Simulation summary

DD-RSH-CAM gives Pt in an interstitial position in wurtzite cadmium sulphide in P6_3mc, No. 186 a shortest Pt–S separation, defect charge +2 of 2.40 Å, a shortest Pt–S separation, defect charge +1 of 2.23 Å and a shortest Pt–S separation, defect charge 0 of 2.29 Å.